First-principles data

La2TiGaO6 [P4/mmm]
functional: PBEsol
magnetic moment: 0.06 μB/atom

ordered TaMoSe2.5Te1.5 [P3m1]
functional: PBE
magnetic moment: 0.00 μB/atom

Tl14Fe2O9 [P3]
functional: r2SCAN
magnetic moment: 0.39 μB/atom

K2CoI4 [P21/m], +1.6% biaxial strain in the (001) plane
functional: optB88-vdW
magnetic moment: 0.43 μB/atom

Ge2VSbTe5 [P3m1], -1.6% biaxial strain in the (0001) plane
functional: HSE06
magnetic moment: 0.24 μB/atom

FeNiTi2O6 [R3], +2% biaxial strain in the (0001) plane
functional: HSE06
magnetic moment: 0.60 μB/atom

V2S5 [Cmmm], started as Cmmm
functional: PBE
magnetic moment: 0.12 μB/atom

MoVS4 [P-6m2], +1% uniaxial strain along [1-100]
functional: rev-vdW-DF2
magnetic moment: 0.12 μB/atom